- Cs2KRbSeS (I212121): HISS (remark: doubtful) hole mass (harmonic mean over directions) 2.259 m_e
- SrCO3 (R3m): revTPSS hole mass (harmonic mean over directions) 1.889 m_e